Simulation summary

BaAu2SiS4 (space group I222)
functional: HSE06 hybrid DFT
magnetic moment per atom: 0.0 μB/atom

ScCuGe (space group P-62m)
functional: r2SCAN meta-GGA
magnetic moment per atom: 0.0 μB/atom

As2SO6 (space group P21212)
functional: DD-r²SCANH with spin-orbit coupling
DD-r2SCANH minimum direct gap minus fundamental gap: 0.26 eV

BiTaO4 (space group P-1)
functional: r2SCAN meta-GGA
magnetic moment per atom: 0.0 μB/atom